Calculated properties

Task: estimate the transition-state theory on PBEsol with r²SCAN+rVV10's prefactor result for a single Au adatom on Cu(100) (remark: the same calculation in r2SCAN+rVV10 missed its lab check on barriers; the prefactor is assumed, and may be tenfold off).
Answer: site-exchange rate per path with a top-layer atom, 25 °C 0.00013 s⁻¹, site-exchange rate per path with a top-layer atom, 100 °C 0.23 s⁻¹, site-exchange rate per path with a top-layer atom, 250 °C 1200 s⁻¹ and site-exchange rate per path with a top-layer atom, 400 °C 130000 s⁻¹

Task: estimate the r²SCAN result for Se on W's site at the top of the slip by 1/2[1-11] on (110) in W (Im-3m).
Answer: Bader charge of Se at the site nearest the fault plane -0.82 e, d$_{min}$(Se–X) at the site nearest the fault plane, X = any neighboring atom 2.692 Å, QTAIM charge of Se at a site remote from the fault -0.75 e, shortest bond length of Se in the bulk-like region away from the fault 2.744 Å and defect relaxation volume away from the fault, in the bulk-like region -0.1 Å³